α-cristobalite SiO2(101) at a hydroxyl coverage of 4.9 nm⁻² (one OH per silanol Si), reaction Si-O-H* + InMe3 → Si-O-InMe2* + CH4 (next cycle's ligand exchange; following O-H* + SiCl4 → O-SiCl3* + HCl and then O-SiCl3* + H2O → O-SiCl2(OH)* + HCl and then O-SiCl2(OH)* + H2O → O-SiCl(OH)2* + HCl and then O-SiCl(OH)2* + H2O → O-Si(OH)3* + HCl; the grafted Si is bonded to one O of the surface), 1.63 nm² surface cell by HSE06-D3(BJ)//r²SCAN+rVV10 with a ωB97M-V cluster correction (remark: not checked against measurements) → energy change on reactant adsorption (adsorbed minus separated) -0.94 eV, overall reaction energy ΔE (isolated reactants → isolated products) -1.55 eV, relative energy of the adsorbed product state before desorption (separated reactants = 0) -1.71 eV, desorption energy E_des of the gaseous product 0.16 eV
monoclinic HfO2 in P21/c, Ti on Hf's site next to interstitial N, net spin 0 μB at charge +3 and 1 μB at charge +2, in a metastable form at charge +2 by r2SCAN (remark: it has rearranged away from the named sites; from an extrapolated curve; such barriers missed their lab check, and real ones can be far lower) → classical electron capture barrier at charge +3 from the configuration coordinate diagram 0.26 eV